We ran PBEsol with the coupling to phonons on BiPbPdBa [Cmcm, no. 63] and found that its Sommerfeld coefficient γ is 7.49 mJ/(mol K²).
We ran PBEsol with the coupling to phonons on SrIrP [P213] and found that its Sommerfeld coefficient γ is 1.95 mJ/(mol K²).
When BeThSi [P63/mmc, no. 194] is calculated with PBEsol with the coupling to phonons, the Sommerfeld coefficient γ is 1.43 mJ/(mol K²).
When CuBaAs [P63/mmc, no. 194] is calculated with PBEsol with the coupling to phonons, the Sommerfeld coefficient γ is 0.91 mJ/(mol K²).
When AuRa [Pm-3m, no. 221] is calculated with PBEsol with the coupling to phonons, the Sommerfeld coefficient γ is 6.64 mJ/(mol K²).
We ran PBEsol with the coupling to phonons on Zr4CuGe [I422] and found that its Sommerfeld coefficient γ is 27.73 mJ/(mol K²).
When Zn3RuSc2 [R-3m, no. 166] is calculated with PBEsol with the coupling to phonons, the Sommerfeld coefficient γ is 11.21 mJ/(mol K²).
We ran PBEsol with the coupling to phonons on AlCdZr3 [Cmmm, no. 65] and found that its Sommerfeld coefficient γ is 13.40 mJ/(mol K²).
When Nb2LiB2 [P4/mbm, no. 127] is calculated with PBEsol with the coupling to phonons, the Sommerfeld coefficient γ is 8.85 mJ/(mol K²).
We ran PBEsol with the coupling to phonons on half-Heusler PtMgSb and found that its Sommerfeld coefficient γ is 4.15 mJ/(mol K²).
We ran PBEsol with the coupling to phonons on ReMo3 [Fm-3m, no. 225] and found that its Sommerfeld coefficient γ is 17.29 mJ/(mol K²).
We ran PBEsol with the coupling to phonons on Tc2SrP2 [I4/mmm, no. 139] and found that its Sommerfeld coefficient γ is 18.20 mJ/(mol K²).
When Pt2Sr [Fd-3m, no. 227] is calculated with PBEsol with the coupling to phonons, the Sommerfeld coefficient γ is 8.61 mJ/(mol K²).
We ran PBEsol with the coupling to phonons on Ag3GeTe4 [I-42m, no. 121] and found that its Sommerfeld coefficient γ is 13.75 mJ/(mol K²).
When Zr2CSe MAX phase [P63/mmc, no. 194] is calculated with PBEsol with the coupling to phonons, the Sommerfeld coefficient γ is 1.60 mJ/(mol K²).
We ran PBEsol with the coupling to phonons on Ru2SrGe2 [I4/mmm, no. 139] and found that its Sommerfeld coefficient γ is 5.18 mJ/(mol K²).